a-In–Ga–Zn–O with cation ratio In:Ga:Zn = 3:2:1, O atom (bonded to 2 In and 2 Ga; 2.34 Å from the defect) at an O vacancy holding one H (charge -1; as H on metal; the missing O was bonded to 1 In, 2 Ga and 1 Zn; nearest metals Ga at 1.8 Å, In at 1.9 Å, Ga at 2.3 Å, Zn at 2.3 Å and Ga at 3.5 Å); r²SCAN (remark: such values missed their lab check; a learned potential made the glass; metals trap two of the electrons, and in HSE06 such forms are almost never as stable as charge +1); ¹⁷O quadrupole coupling C_Q (eQV_zz/h): -3.21 MHz; η (EFG): 0.31
bare wurtzite ZnO(10-10), recoil ejection of O from the surface, kick along the outward normal to the O atom, which has 4 O-Zn bonds to the surface and lies 0.99 Å below the highest atom, 1.34 nm² cell at 0 K, one trajectory after a recoil of 8.016 eV; r²SCAN molecular dynamics; elevation of O relative to its starting height at an elapsed time of 57.2 fs: 3.54 Å; elevation of O relative to its starting height at an elapsed time of 74.89 fs: 4.04 Å
Ir(CH2CHCH)(CO)3 adsorbate on Ir(100); rev-vdW-DF2; shortest bond from adsorbate Ir to surface Ir: 2.71 Å; shortest adsorbate-to-substrate C–Ir bond distance: 2.00 Å; maximum Ir-C bond length within the adsorbate: 2.16 Å; maximum C-C bond length within the adsorbate: 1.49 Å; maximum C-O bond length within the adsorbate: 1.18 Å
α-quartz silica (#154), B_Si-Cu_i complex, net spin 1 μB at charge +1 and 0 μB at charge 0; DD-r²SCAN (remark: such values missed their lab check); E_em for electron capture at q = +1 (vertical, if radiative): 4.41 eV; Franck-Condon photoionization energy for electron release from charge 0: 7.10 eV; vertical emission energy for recombination of a valence band hole with the defect in charge state 0: 3.48 eV; vertical photoionisation energy for hole release from charge state +1: 6.17 eV
zinc-blende cadmium telluride (#216), point defect La_Cd, in the growth that favours it most, with chemical potentials relative to the elements of -3.14 eV for La and 0 eV for Cd; r²SCAN+rVV10 with HSE06 band edges (remark: not checked against measurements); energy of formation for net charge +1 with the electron chemical potential at the VBM: 0.42 eV; defect formation enthalpy with the Fermi energy at midgap: 1.20 eV
wurtzite aluminum nitride (#186), point defect Ca_Al, charge +1, spin 1, about Cs symmetry, nucleus: Ca with 5 N at 2.16 to 2.85 Å, part of the defect, 2.23 Å from the atom with the most spin; PBEsol on HSE06 geometries (remark: the isotropic part lacks core polarization); isotropic hyperfine coupling constant a_iso of ⁴³Ca: 5.32 MHz; anisotropic ⁴³Ca hyperfine constant b (A∥ = a + 2b): 3.44 MHz
wurtzite gallium nitride (#186), B_Ga-Mg_Ga complex, charge 0, spin 1/2, about C1 symmetry; DD-PBE0 on HSE06 geometries; combined contribution of all boron atoms to the net spin magnetisation: 0.00 electrons; combined contribution of all gallium atoms to the net spin magnetisation: -0.01 electrons; combined contribution of all magnesium atoms to the net spin magnetisation: 0.00 electrons; combined contribution of all nitrogen atoms to the net spin magnetisation: 1.01 electrons
solute Sb at the Mo(110)/bcc-Ta(110) CSL heterointerface, one solute atom per 0.63 nm², matched at 9:8 surface cells, rotated by 19.5°, Ta strained by 1.1% and 1.1%; GGA-PBEsol (remark: the same calculation in r2SCAN missed its lab check; an idealized interface, with no sites tried inside the Ta; an atom of the conductor has entered the other material); Rice-Wang strengthening energy per solute atom (positive = strengthening, negative = embrittling), solute remaining on the Ta surface: -3.34 eV
amorphous-state AlOF, ligand transfer F* + B(CH3)3 → CH3* + BF(CH3)2, which hands CH3 to a top Al atom (originally bonded to 4 F and 2 O), 1.39 nm² cell; r²SCAN+rVV10 (remark: one site of one small amorphous model; the starting site has a lower form); Bader atomic charge of the reacting aluminum atom in the transition-state structure: 2.57 e; Bader atomic charge of the reacting fluorine atom in the transition-state structure: -0.88 e; Bader atomic charge of the reacting boron atom in the transition-state structure: 2.04 e; Bader atomic charge of the reacting carbon atom in the transition-state structure: -0.69 e
isolated Ge adatom on single-layer MoSe2; rev-vdW-DF2 (remark: the same calculation in r2SCAN+rVV10 missed its lab check on barriers; the program warned about an electronic state; assumes that the spin changes freely along the path; functionals disagree on its spin); adatom migration barrier for hopping in the most favorable direction: 0.159 eV
an O vacancy holding two H in amorphous In-Ga oxide (In:Ga = 1:1); HSE06 (relaxed in HSE06) (remark: a learned potential made the glass; not checked against measurements); standard deviation among sites of the lowest barrier to a single H jump between cations, q = 0: 0.50 eV; standard deviation across sites of the minimum single-step activation energy for 2 M–H → M–H + OH (M = metal, q = 0): 0.10 eV
amorphous In2O3, In atom (bonded to 6 O; 2.56 Å from the defect) at interstitial H (charge +1; as a hydroxyl; nearest metals In at 2.6 Å, In at 2.7 Å, In at 2.8 Å, In at 2.9 Å and In at 2.9 Å); HSE06 on r²SCAN geometries (remark: such values missed their lab check, which had only other elements; a learned potential made the glass; the sign means little, as η is near 1); quadrupole coupling constant C_Q of ¹¹⁵In: 152 MHz
amorphous In-Zn oxide (In:Zn = 2:1), Zn atom (bonded to 5 O at 1.93 to 2.24 Å), defect-free, quenched sample 7; r²SCAN (remark: such values missed their lab check; a learned potential made the glass); electric quadrupole interaction constant C_Q(⁶⁷Zn): -21.7 MHz; η (EFG): 0.17
bare β-Si3N4(10-10), surface Si atom (bonded to 3 N, and to Cl of the adsorbate; 0.3 Å above the adsorbate-free surface's top heavy atom; one of 2 alike) beside intact adsorbed BCl3, coverage 0.76 per nm²; r²SCAN on r²SCAN+rVV10 geometries (remark: at best metastable, as a reacted form is lower; a bond of the surface opens); net Bader charge of the silicon atom in the ground state: 3.02 e; Bader charge on Si in the core-hole state, including the charge of the hole: 2.85 e
Si2N2O with an amorphous structure, reaction Si-O + CH3OH → Si-OCH3 + H-O of one molecule with one Si-O bond, at one 1.64 Å bond picked as typical, with the attacked Si bonded to 1 O and 3 N, and the leaving O to 2 Si at an angle of 128° to the bond; rev-vdW-DF2 on r²SCAN+rVV10 geometries (remark: barely checked against measurements; a learned potential made the glass; probably about 0.2 eV too low, to judge by coupled cluster on molecules; the attacked bond doesn't fully break); barrier height ΔE‡ relative to the infinitely separated molecule and glass: 3.34 eV
clean Si0.75Ge0.25(001)-(2×1) at the in-plane lattice constant of Si (−1.0% strain), reaction Te (adatom) + Si (top layer) → Te (top layer) + Si (adatom) (an adatom's exchange into the top layer), 2.36 nm² cell; rev-vdW-DF2//r²SCAN+rVV10 (remark: not checked against measurements; a bare dimer is flat rather than buckled in some state; one random arrangement of the alloy); reaction energy (ΔE_rxn): 0.70 eV
As at the Σ11 symmetric tilt grain boundary of bcc Mo with boundary plane (332) and tilt axis [1-10], one solute atom per 0.93 nm²; r²SCAN (remark: this method missed its lab check); lowest segregation energy, referenced to a substitutional site in bulk Mo (negative values favour segregation): -0.98 eV
a-GaZnO (Ga:Zn = 1:5), O atom (bonded to 4 Zn; 3.19 Å from the defect) at interstitial H (charge -1; as H on metal; nearest metals Zn at 1.5 Å, Zn at 2.0 Å, Zn at 2.7 Å, Zn at 2.8 Å and Zn at 3.0 Å); LAK on r²SCAN geometries (remark: such values missed their lab check; a learned potential made the glass; usually not the lowest form at this charge); ¹⁷O quadrupole coupling C_Q (eQV_zz/h): 2.34 MHz
4H-silicon carbide, Ga_Si-Vac_C complex, 4H polytype, charge -1, on the C site with 4 Si at 1.89 Å and the Si site with 4 C at 1.89 to 1.90 Å, atom: Ga with 3 C at 1.99 to 2.08 Å, part of the defect; PBEsol ΔSCF on r²SCAN geometries (remark: such values missed their lab check, which had only other elements); Ga 2p core-level binding energy shift relative to substitutional Ga on the Si site in charge state -1: 0.19 eV
V_W on the Si-terminated C11b WSi2(101) surface, ideal cut, lowest-energy termination; GGA-PBEsol (remark: not checked against measurements; a lower form of the defect may exist; may depend on the cell's size; may not be converged with the cell's size; uses lower magnetic states in which it wasn't relaxed; this ideal face wouldn't be stable in equilibrium); E_f^eff at 300 °C (relative to stoichiometric bulk): 1.29 eV
a-In–Ga–Zn–O with cation ratio In:Ga:Zn = 1:3:6, Ga atom (bonded to 4 O; 2.75 Å from the defect) at interstitial H (charge +1; as a hydroxyl; nearest metals Ga at 2.4 Å, Zn at 2.6 Å, Zn at 2.6 Å, Ga at 2.8 Å and Zn at 3.1 Å); HSE06 on r²SCAN geometries (remark: such values missed their lab check; a learned potential made the glass; the sign means little, as η is near 1); C_Q (e²qQ/h) of ⁷¹Ga: 19.8 MHz
reaction Cu(C2H5)* + H* → Cu* + C2H6* on Al/Cu-terminated η2-CuAl(001) (axes b < c < a); rev-vdW-DF2; d_TS(Cu-C), breaking bond: 2.11 Å; forming C-H bond distance at the TS: 1.65 Å; TS imaginary mode frequency with a frozen slab (absolute value): 1047 cm⁻¹; Bader charge on the adsorbate in the transition state (net): -0.62 e; ΔZPE‡ (forward): 0.01 eV
gaseous SnCl3(OSiMe3), name: trichloro(trimethylsiloxo)tin; binary-encounter-Bethe (BEB) theory on Hartree-Fock orbitals with an ωB97M-V threshold (remark: not checked against measurements); rate coefficient for ionization by electron impact (Maxwell–Boltzmann distribution, k_BT_e = 2 eV): 3.3e-16 m³/s
rhenium (Re) (#194), freestanding 4.02-nm-thick (0001)-oriented thin film, 18 atomic layers; PBEsol + non-self-consistent spin-orbit coupling on rescaled r²SCAN geometries (remark: a lower magnetic state may have been missed); electronic density of states at the Fermi energy, N(E_F): 0.625 states/(eV atom)